DFT results

trigonal SrCa2Sb2 (P-3m1, No. 164) | r²SCAN+rVV10, without spin-orbit coupling, over all directions | CBM effective mass: 0.66 m₀
monoclinic Cu2CdGeTe3S (Cm, No. 8) | r²SCAN, without spin-orbit coupling, over all directions | CBM effective mass: 0.15 m₀